Simulation summary

According to r2SCAN, RuPt2Al4 (R-3m) has a shear modulus of 94.6 GPa, an elastic modulus of 242 GPa, a lateral contraction ratio ν of 0.28, a theoretical density of 9.43 g/cm3, a bulk modulus of elasticity of 180 GPa and an elastic anisotropy index Aᵁ of 0.02.
At the r2SCAN level, Ba5GeSi2 (I4/mcm) shows a per-atom electron population of the occupied Ba(5p) states of 6.0, a barium 5p band centre (filled states only, Fermi level at zero) of -14.24 eV, a per-atom electron population of the occupied Ge(4s) states of 1.8, a germanium 4s band centre (filled states only, Fermi level at zero) of -7.28 eV, a per-atom electron population of the occupied Ge(4p) states of 4.2 and a germanium 4p band centre (filled states only, Fermi level at zero) of -1.07 eV.
At the r2SCAN level, Au12 Ca2 Zn5 (R-3m) shows an orbital-resolved DOS at EF for Ca 3d (eV⁻¹ per Ca atom) of 0.38, an orbital-resolved DOS at EF for Au 5d (eV⁻¹ per Au atom) of 0.077 and an orbital-resolved DOS at EF for Zn 3d (eV⁻¹ per Zn atom) of 0.007.
According to r2SCAN, In3 La4 Sn1 (Pmm2) has a principal EFG component Vzz at the Sn site of -10.0 ×10²¹ V/m² and a quadrupole asymmetry parameter for tin of 0.55.